DFT results

## trigonal Te (P3121), -0.5% biaxial strain in the (10-10) plane
hybrid DFT (HSE06) results
calculated band gap E_g: 0.36 eV
experimental value: unstrained Te (P3121): band gap 0.33 eV (0 K)

## MnCoPdNi (Pmm2), -2% biaxial strain in the (001) plane
WC results
calculated band gap E_g: 0.00 eV